First-principles data

We ran CCSD(T)//ωB97X-D3(BJ) on the gas-phase dissociative electron attachment e⁻ + Et2S → CH3CH2S + C2H5⁻ (parent molecule: diethyl sulfide) (remark: not checked against measurements) and found that its thermodynamic threshold energy at 0 K is 3.27 eV.